Simulation summary

compound  space group  case  method  remark  specific surface energy [J/m²]  lab value
CoCuSn4  P4/mmm  (101) surface, 7.2 Å film  HSE12s  doubtful: it includes the strain energy of another functional's geometry  0.60  -
SrCaGe  P-62m  (10-10) surface, 6.9 Å film  AM05  doubtful: it includes the strain energy of another functional's geometry  0.85  -
Rh2B (001) surface  Pnnm  6.3 Å thin film  DFT (PBEsol)  -  2.86  -
Au4Cu (101) surface  I4/mmm  8.5 Å thin film  DFT-LDA  doubtful: it includes the strain energy of another functional's geometry  1.82  Cu0.2Au0.8 (alloy): mean surface energy 1.14 J/m² (1123 K)
TaMn4Al3 (110) surface  P4/mmm  8.5 Å thin film  r2SCAN+rVV10  -  1.94  -
Pb4SnSe2Te3 (010) surface  Cm  6.7 Å thin film  HSE06 hybrid DFT  -  0.37  -
Ta8Ru (110) surface  I4/mmm  13.8 Å thin film  MACE-MPA-0 (machine-learned potential)  -  2.53  -
Mg3Ir2RhIn3 (10-10) surface  P-62m  6.6 Å thin film  HSE06 hybrid DFT  doubtful: it includes the strain energy of another functional's geometry  1.41  -
CaMgCu (100) surface  P4/nmm  8.5 Å thin film  SG4  doubtful: it includes the strain energy of another functional's geometry  0.82  -
LaCu2P2 (100) surface  I4/mmm  5.8 Å thin film  DFT (PBEsol)  -  1.45  -
Nb2WSi2 (100) surface  P4/mbm  6.6 Å thin film  DFT-LDA  doubtful: it includes the strain energy of another functional's geometry  2.75  -
Zr2N2O (101) surface  I4/mmm  7.5 Å thin film  r2SCAN+D3(BJ)-ATM+SOC  doubtful: it includes the strain energy of another functional's geometry  1.15  -
Ti3Nb2 (001) surface  I4/mmm  7.3 Å thin film  r2SCAN meta-GGA  -  1.76  -
K2SCl4Br2  I4/m  (101) surface, 22.7 Å film  r2SCAN meta-GGA  -  0.09  -
VCo3  Pm-3m  (111) surface, 8.0 Å film  PET-OMat-S (machine-learned potential)  -  2.49  -
BaSrZnP2  Cmc21  (110) surface, 8.2 Å film  DFT (PBEsol)  -  0.85  -
Ga5PAs3Sb (010) surface  Cm  4.0 Å thin film  DFT (PBEsol)  -  0.54  -
Cd3ZnS2Te2  P3m1  (11-20) surface, 8.5 Å film  r2SCAN meta-GGA  -  0.25  -
NiCu3 (110) surface  P4/mmm  8.8 Å thin film  HSE06 hybrid DFT  doubtful: it includes the strain energy of another functional's geometry  1.62  -
CaMg4La5 (110) surface  P4/mmm  8.3 Å thin film  HSE06 hybrid DFT  doubtful: it includes the strain energy of another functional's geometry  0.77  -
In3Al2AsSb4  C2  (100) surface, 9.9 Å film  HSE06 hybrid DFT  -  0.68  -
SrSn2Te3 (010) surface  C2/m  13.7 Å thin film  HISS  doubtful: it includes the strain energy of another functional's geometry  0.41  -
Hg3STe2 (100) surface  I-4m2  8.9 Å thin film  DFT (PBEsol)  -  0.16  -
NbCo3 (100) surface  Pmmn  8.2 Å thin film  MACE-MPA-0 (machine-learned potential)  -  2.12  -
WPt2  Immm  (010) surface, 5.9 Å film  EAM (force field)  -  2.12  -
Ta3WMo2  P4/mmm  (110) surface, 9.0 Å film  r2SCAN+SOC  -  2.95  -
rocksalt common salt (001) surface  Fm-3m  5.6 Å thin film  PET-OMAD-S (machine-learned potential)  -  0.16  surface energy 0.3 J/m² ((001) face, extrapolated to 0 K, cleavage or contact angle)
Zr4GaSnC2 (11-20) surface  P-6m2  5.0 Å thin film  HSE06 hybrid DFT  doubtful: it includes the strain energy of another functional's geometry  2.13  -
TiBi2 (010) surface  Fddd  5.1 Å thin film  r2SCAN+D3(BJ)-ATM  -  0.92  -
Ru4Pt3  I4/mmm  (110) surface, 7.6 Å film  HSE06 hybrid DFT  doubtful: it includes the strain energy of another functional's geometry  2.94  -
Ba2V2O7  C2/m  (110) surface, 12.3 Å film  HSE12s  doubtful: it includes the strain energy of another functional's geometry  0.41  -
RbNaTeBr6 (11-20) surface  P312  14.7 Å thin film  r2SCAN meta-GGA  doubtful: it includes the strain energy of another functional's geometry  0.23  -